First-principles data

Task: estimate the PBEsol result for an isolated Ir adatom at an Zn-alloyed A-type step edge on Ir(111) (Zn in alternate edge sites) (remark: the same calculation in r2SCAN+rVV10 missed its lab check on barriers; the adatom is metastable, as it's lower once it enters or rearranges the surface; the added element's arrangement is assumed).
Answer: activation energy for adatom hopping on the upper terrace 0.531 eV, activation energy for adatom hopping along the foot of the step 1.449 eV, E_hop for descent over the step (from the upper edge) 1.142 eV, ΔE_ES for the hopping mechanism, E_TS(descent) − E_TS(terrace) 0.456 eV, push-out barrier for step descent, from the upper edge 0.065 eV and ES barrier for descent by exchange, E_saddle(step) − E_saddle(terrace) -0.621 eV

Q: What does r2SCAN give for a substitutional carbon impurity at the arsenic site in cubic GaAs (charge -1, atom: Ga with 1 C at 2.05 Å and 3 As at 2.52 Å, 2.0 Å from the defect)?
A: The ground-state q_Bader(Ga) is 0.82 e and the change in Ga Bader charge relative to the perfect crystal is 0.15 e.

Q: What does r2SCAN give for tantalum in an interstitial position in baddeleyite-type HfO₂ (μ_tot(q = +5) = 0 μB, μ_tot(q = +4) = 1 μB) (remark: the same atoms are lower as another defect; an unsure charge correction; such energies were too low in their lab check)?
A: The vertical photoluminescence energy for electron capture at charge +5 is 2.19 eV and the Franck-Condon photoionization energy for electron release from charge +4 is 3.95 eV.

Task: estimate the r²SCAN + Boltzmann transport with a constant mean free path result for A15 Nb₃Si (space group Pm3̄n) (r2SCAN-relaxed structure) (remark: this method missed its lab check; the lattice has imaginary phonons at 295 K in one or more functionals).
Answer: weak-field ordinary Hall coefficient at 295 K 1.66 ×10⁻¹⁰ m³/C

Task: estimate the r²SCAN on HSE06 geometries result for substitutional tantalum in Si-I (charge -1, spin 1, about Td symmetry, nucleus: Si with 4 Si at 2.35 to 2.36 Å, 7.72 Å from the atom with the most spin, mean of 12 alike) (remark: the isotropic part lacks core polarization).
Answer: isotropic ²⁹Si hyperfine parameter A_iso -1.67 MHz and ²⁹Si anisotropic HFCC A_aniso (A∥ = A_iso + 2A_aniso) 0.08 MHz

Task: estimate the r2SCAN result for interstitial C next to interstitial H in 4H-SiC (space group P63mc) (4H polytype, charge -1, on the C site with 4 Si at 1.88 to 1.90 Å).
Answer: Bader effective charge of an individual C atom at a distance of 0.5 Å from the defect center -1.32 e, Bader effective charge of an individual C atom at a distance of 1.7 Å from the defect center -1.98 e, Bader effective charge of an individual Si atom at a distance of 1.9 Å from the defect center 2.75 e, Bader effective charge of an individual Si atom at a distance of 2.0 Å from the defect center 2.79 e, Bader effective charge of an individual Si atom at a distance of 2.2 Å from the defect center 2.75 e and Bader effective charge of an individual C atom at a distance of 2.2 Å from the defect center -2.71 e

Task: estimate the r2SCAN result for a single interstitial Na atom in a-W₄N (geometry-optimized from the largest cavities, site average) (remark: a learned potential made the glass).
Answer: Bader charge of Na at the transition state of the easiest hop 0.74 e, volume of the Bader basin of Na at the easiest hop's saddle 6.4 Å^3, m_Na at the transition state (TS) of the lowest-barrier hop 0.0 μ_B and closest-atom distance from Na at the transition state of the lowest-barrier diffusion hop 2.14 angstrom

Q: What does transition-state theory on HSE06-D3(BJ)//r²SCAN+rVV10 give for the reaction O-H* + MoCl5 → O-MoCl4* + HCl at a full inhibitor layer of butanethiol (bound by BuSH + OH* → C4H9S* + H2O; 4.1 per nm²), less one molecule per cell, on a-MoO₃ with 4.1 OH/nm² (Mo native oxide model) (in-plane cell area 1.46 nm², pressure of the gas 10 Pa) (remark: not checked against measurements; from a constrained structure, not a true saddle; one patch of a glass that a learned potential made; the products lie above the transition state; with estimated vibrations)?
A: The log10 of the site-normalised net rate (s⁻¹) at 250 °C, parallel reactions not considered is -0.9, the log10 of the site-normalised net rate (s⁻¹) at 400 °C, parallel reactions not considered is -0.8 and the log10 of the site-normalised net rate (s⁻¹) at 550 °C, parallel reactions not considered is -0.7.

Task: estimate the HSE06 on r²SCAN geometries result for an O vacancy (charge +1; the missing O was bonded to 1 In and 3 Zn; nearest metals Zn at 1.7 Å, Zn at 1.9 Å, In at 2.1 Å, Zn at 2.5 Å and Ga at 3.6 Å) in amorphous phase of In-Ga-Zn-O with 1:1:4 cation stoichiometry (remark: not checked against measurements; a learned potential made the glass; it may ionize in a larger cell; this form is never the stable one in HSE06).
Answer: square root of the second central moment of the full EPR spectrum due to In, Ga and H hyperfine interactions 44.1 mT, square root of the second central moment of the full EPR spectrum due to In, Ga and H hyperfine interactions without the nucleus contributing most 3.9 mT and effective fraction of the ~160-atom cell over which the spin is delocalised (participation ratio) 0.075

Q: What does transition-state theory on PBE0-D3(BJ) give for the gas-phase reaction Zn(NEt2)2 + H2O → Zn(NEt2)(OH) + HNEt2 (remark: not checked against measurements; the saddle lies below the separated products; the reactants first form a complex; the barrier from the reactants' complex may be much higher)?
A: The base-10 logarithm of the per-molecule reaction rate in s⁻¹ at 200 °C and p(co-reactant) = 100 Pa is 5.1, the base-10 logarithm of the per-molecule reaction rate in s⁻¹ at 300 °C and p(co-reactant) = 100 Pa is 4.6 and the base-10 logarithm of the per-molecule reaction rate in s⁻¹ at 400 °C and p(co-reactant) = 100 Pa is 4.4.

Task: estimate the CCSD(T)//ωB97X-D3(BJ) result for the reaction HfF₃(NH₂)(g) + e⁻ → HfF₃⁺(g) + NH₂⁻(g) + e⁻ (remark: not checked against measurements).
Answer: thermodynamic threshold (T = 0 K) 11.93 eV

Q: What does r²SCAN+rVV10 give for the perovskite polymorph of SrHfO₃ ((111) film, +2% epitaxial strain, P21/c structure) (remark: not checked against measurements)?
A: The O character of the VBM is 0.94, the Hf character of the CBM is 0.82 and the Sr character of the CBM is 0.14.

Q: What does r²SCAN+rVV10 give for t-HfO₂:Er (P42/nmc) with 18.8% Er on the cation sublattice and 4.69% charge-compensating V_O on the O sublattice (0 GPa, Hf₂₆Er₆O₆₁ quasirandom supercell, single configuration) (remark: the tetragonal cell is distorted, and is tetragonal only on average; nearer to cubic than to tetragonal)?
A: The ECN of Er is 7.2, the mean bond length around Er is 2.305 angstrom, the ECN of Hf is 6.7, the mean bond length around Hf is 2.136 angstrom, the ECN of O is 3.5 and the mean bond length around O is 2.158 angstrom.

Task: estimate the RPBE ΔSCF on r²SCAN+rVV10 geometries result for an N atom (in C2H6N; bonded to 2 C, and to 2 Ru of the surface) of the adsorbed product of the step SiMe3(NMe2) → SiMe3* + NMe2* on O(2×2)/Ru(0001) surface with hcp-site O at 1/4 ML coverage (at a coverage of 0.99/nm²) (remark: its lab check passed, but had no case like this; the product may have lower forms).
Answer: N 1s binding energy (referenced to the Fermi level, calibrated to one measured line) 398.47 eV

Task: estimate the rev-vdW-DF2 result for MoHCp2 adsorbed on Mo(110).
Answer: net Bader charge of the adsorbate -1.32 e, ΔΦ_ads at an area of 1.75 nm² per adsorbate -0.85 eV and harmonic ν_max of the adsorbate 3147 cm^-1

Task: estimate the ωB97M-V/SMD//B3LYP-D4 result for aqueous-phase Si–C scission by HF₂⁻ in the Si(CH₂SiH₃)₂F-CH₂SiH₃ cluster model of SiC or SiCO (1 M etchant, 3 more waters treated explicitly, associative channel, distinct from the lowest-lying path found) (remark: this method missed its lab check).
Answer: Gibbs free energy barrier at 25 °C (largest rise from the reactants or any preceding minimum) 154.1 kJ/mol